Simulation summary

copper (space group Fm-3m), Al_Cu–F_Cu defect pair, 108-site supercell, 4.05 Å apart, on lattice sites 3.57 Å apart, sharing no host neighbours by r2SCAN → change in the relaxation volume on pairing 0.3 Å³, largest displacement of a host atom 0.07 Å, Bader charge of Al 1.76 e, shortest Al-Cu distance 2.53 Å, displacement of Al off the lattice site 0.01 Å, Bader charge of F -0.75 e
Al (space group Fm-3m), H-O pair (interstitial H and interstitial O), 108-site supercell, 2.22 Å apart, sharing 2 host neighbours, H beside 4 Al, O beside 4 Al by r2SCAN → change in the relaxation volume on pairing -0.3 Å³, largest displacement of a host atom 0.16 Å, Bader charge of H -1.09 e, shortest H-Al distance 1.78 Å, Bader charge of O -1.84 e, shortest O-Al distance 1.87 Å